MACE-MPA-0 (machine-learned potential) gives Co₃Pt₂Ni₃ (Pmmm) an energy of formation of -0.06 eV/atom.
PW91 gives the (110) surface of AlSb (F-43m) (11.0 Å film) (remark: doubtful: it includes the strain energy of another functional's geometry) a surface energy of 0.60 J/m2.